First-principles data

PET-MAD-S 1.6 (machine-learned potential) run on Ta2WN3 (space group P-62m) finished: atomic volume = 11.2 Å^3/atom
rev-vdW-DF2 run on SnSi2C3 (space group Imm2, no. 44), atomically thin sheet, 2 layers finished: electronic DOS in a window of about ±0.2 eV centered on the Fermi energy = 0.235 states/eV per atom
PBE+D3(BJ) run on In3AlTeSe3 (space group P3m1, no. 156) finished: a-axis length = 4.035 Å, cell length c = 16.93 Å, crystal density = 5.122 g/cm^3, avg. NN distance rNN = 2.662 Å, mean bond length at the Al site for 4-fold coordination = 2.663 Å
DFT-r2SCAN run on ferroelectric NaNO2, (010) facet, 8.1 Å film finished: avg. NN distance rNN = 1.537 Å, vertical distance between the film's topmost and bottommost nuclei = 7.472 Å, shortest interatomic distance = 1.243 Å